{"formula": "monoclinic HfO2", "sg": "P2_1/c, No. 14", "case": "complex of the H interstitial and the H interstitial, μ_tot(q = +2) = 0 μB, μ_tot(q = +1) = 1 μB", "xc": "HISS", "remark": "one charge is never the lowest (negative U); the pair isn't bound at some charges; the host also self-traps holes; such values missed their lab check", "vertical transition energy for radiative hole capture, initial charge state +1 [eV]": 4.97}
{"formula": "a-Al2O3 with an OH site density of 7.2 sites/nm²", "case": "reaction [C2F3O2]* + Mo(CO)6 → [C2F3O2]Mo(CO)5* + CO at a full inhibitor layer of CF3COOH (bound by CF3COOH + OH* → C2O2F3* + H2O; 3.6 per nm²), less one molecule per cell,, 1.11 nm² slab cell, gas phase at 10 Pa", "xc": "transition-state theory on ωB97M-V//r²SCAN+rVV10", "remark": "not checked against measurements; one patch of a glass that a learned potential made; the slab has a lower form; with estimated vibrations", "Arrhenius activation energy referenced to the adsorbed state at 250 °C [eV]": 1.49, "log10[k(250 °C)/s⁻¹] for the adsorbed precursor state reacting": -1.3, "log10 of the reverse rate constant in s⁻¹ at 250 °C": 11.6, "log10 of the reactive sticking probability at 250 °C": -7.8}
{"formula": "4H-SiC", "sg": "P63mc", "case": "Cl on C's site next to Si on C's site, 4H polytype, charge +1, Cs symmetry", "xc": "PBEsol at r²SCAN's lattice", "remark": "the structure may be metastable in r2SCAN", "mean Si–Si distance (defect Si to 4 neighbours) [angstrom]": 2.150}
{"formula": "H-terminated Si(110) (one H per surface Si atom)", "case": "etch step (*Si)(*SiH)2SiH + H2(g) → (*Si)(*SiH)SiH2 + *SiH2 (H2 breaking the Si-Si chain bond), in-plane cell area of 1.25 nm²", "xc": "HSE06-D3(BJ)//r²SCAN+rVV10", "remark": "its k-points omit Γ, so the gap may be too wide", "calculated electronic band gap of the thin slab prior to the step, with surface states included [eV]": 2.51, "HOMO level of the slab before the etch step (E_vac = 0) [eV]": -5.54, "LUMO level of the slab before the etch step (E_vac = 0) [eV]": -3.03, "calculated gap between the highest occupied and lowest unoccupied levels of the thin slab at the TS, including surface states [eV]": 2.18, "calculated thin-slab band gap including surface states with the products adsorbed [eV]": 2.51}
{"formula": "low-density a-InGaZnO4 model with ρ = 5.53 g·cm⁻³", "case": "O atom (neighbours Ga at 1.89 Å (which has 4 O), Ga at 1.90 Å (4 O), Ga at 1.97 Å (4 O); 3.83 Å from the defect) at an O vacancy (charge +2; the missing O was bonded to 2 In and 1 Ga; nearest metals In at 2.5 Å, Ga at 3.0 Å, In at 3.0 Å, Zn at 3.1 Å and In at 3.3 Å), broadened by 1 eV, energy scale aligned to the experimental peak of ZnO", "xc": "r²SCAN with half a core hole", "remark": "such values missed their lab check; a learned potential made the glass", "rising-edge energy at 0.25 Mb in the O K-edge absorption spectrum [eV]": 533.21, "centre of gravity of the oxygen K-edge X-ray absorption spectrum over 528–548 eV [eV]": 538.91, "O K-edge NEXAFS peak position (1st of 2) [eV]": 535.6, "energy of the 2nd of 2 peaks in the O K-edge XANES [eV]": 540.1}
{"formula": "gaseous GaH3(NMe3)", "xc": "PBE0-D3(BJ)", "μ [D]": 4.59, "E_HOMO [eV]": -7.45, "calculated ε_LUMO − ε_HOMO [eV]": 7.03, "zero-point vibrational energy (ZPVE) [kJ mol⁻¹]": 377.9, "entropy at 298 K and standard pressure [J/(mol K)]": 356, "harmonic wavenumber of the strongest infrared band [cm⁻¹]": 1904}
{"formula": "bulk fcc Ni", "case": "zero external stress", "xc": "r²SCAN+rVV10", "remark": "not checked against measurements", "lattice constant a [Å]": 3.469}
{"formula": "the gas-phase ligand exchange Ru(CH3)Cp(CO)2 + BH3 → RuHCp(CO)2 + BH2CH3", "xc": "transition-state theory with Eckart tunneling on ωB97M-V//ωB97X-D3(BJ)", "remark": "not checked against measurements", "log10 of the per-collision reaction probability at 100 °C in the high-pressure limit": -15.4, "log10 of the per-collision reaction probability at 200 °C in the high-pressure limit": -13.1, "log10 of the per-collision reaction probability at 300 °C in the high-pressure limit": -11.6, "log10 of the per-collision reaction probability at 400 °C in the high-pressure limit": -10.5}
{"formula": "Mo(110) (clean surface)", "case": "Ru atom (in O2Ru; bonded to 2 O, and to 4 Mo of the surface) of reacted RuO4 (split into ORu (on Mo) and 3 × O (on Mo)), at a coverage of 0.89/nm²", "xc": "r²SCAN ΔSCF on r²SCAN+rVV10 geometries", "remark": "its lab check passed, but had no case like this; its calibration, in a metal, may not carry over; other products may be lower; less sure for a transition metal in a compound", "Ru 3d5/2 binding energy (referenced to the Fermi level, calibrated to one measured line) [eV]": 279.24}
{"formula": "thermal ALD of Ir on Ir(111) using Ir(acac)3 and N2H4", "case": "doses: 10 Pa for 2 s then 100 Pa for 10 s, with 5 s purges, acac: acetylacetonate", "xc": "a mean-field microkinetic model on rev-vdW-DF2 (worse than guessing on published processes)", "remark": "this model missed its lab check; the model has no sink for the precursor's carbon, so any that stays limits growth; self-limited growth, with solid C favoured", "net growth per cycle (GPC) of Ir at 300 °C [atoms/nm²]": 0.41}
{"formula": "oxygen vacancy in TiN(001)/m-HfO2(010)/TiN(001) stack with 3.7 extra O atoms per nm²", "case": "d = 2.0 Å from the electrode's outermost plane, interface 2, 2 Hf + 1 Ti coordination, 9.4×10¹³ cm^-2", "xc": "DFT-HSE06", "remark": "one site in one model; the defect moves or rebonds away from this site; includes another atom's leaving its site", "number of electrons transferred from the defect to the electrode (Bader)": 1.14}
{"formula": "gaseous ZnF(acac)", "case": "name: (acetylacetonato)fluorozinc", "xc": "ωB97M-V without VV10//ωB97X-D3(BJ)", "dipole moment μ [D]": 6.21}
{"formula": "substrate-free ZrO2 film 6 cation layers thick, cut parallel to the (010) plane of the antipolar Pbca crystal", "case": "ε∥ = +1.5% (biaxial), both faces clean, (hkl) in the 10.1 × 5.3 × 5.1 Å setting", "xc": "r²SCAN+rVV10", "remark": "not checked against measurements", "interlayer spacing between cation layers 1 and 2 (numbered from the surface, averaged over both faces) [angstrom]": 2.499, "interlayer spacing between cation layers 2 and 3 (numbered from the surface, averaged over both faces) [angstrom]": 2.617, "interlayer spacing between cation layers 3 and 4 (numbered from the surface, averaged over both faces) [angstrom]": 2.614}
{"formula": "HCl adsorbed on a β-Si3N4(10-10) surface terminated with 4.5 NH2 nm⁻² and 4.5 NH nm⁻²", "case": "associative (non-dissociative) adsorption at 0.76 nm⁻²", "xc": "r²SCAN+rVV10", "remark": "at best metastable, as a reacted form is lower in r2SCAN+rVV10", "E_def(surface) [eV]": 0.01, "energy cost of distorting the adsorbate from its free geometry to its adsorbed geometry [eV]": 0.00, "adsorbate-surface interaction energy relative to the deformed fragments [eV]": -0.22, "nonlocal dispersion component of E_ads [eV]": -0.13, "ΔZPE_ads [eV]": 0.03, "highest harmonic wavenumber of the adsorbate [cm⁻¹]": 2932}
{"formula": "an isolated pair of neutral P and Mo atoms", "case": "lowest electronic state found, classical scattering by the repulsive part of the potential, by centre-of-mass energy", "xc": "scalar-relativistic ωB97M-V", "remark": "not checked against measurements", "σm at 100 eV [Å²]": 3.79, "σm at 300 eV [Å²]": 2.31, "σm at 1000 eV [Å²]": 1.14, "σm at 3000 eV [Å²]": 0.548}
{"formula": "the reaction CHCHC(C)O* → CCHC(C)O* + H* on Ru(10-15)", "xc": "harmonic transition-state theory on optB88-vdW//rev-vdW-DF2", "remark": "the same calculation in rev-vdW-DF2 missed its lab check on barriers", "log10 k_fwd (s⁻¹) at 200 °C": 10.7, "log10 k_fwd (s⁻¹) at 300 °C": 11.2, "log10 k_fwd (s⁻¹) at 400 °C": 11.6, "common logarithm of the rate constant of the back reaction in s⁻¹ per site, at 300 °C and unit coverages": 7.4}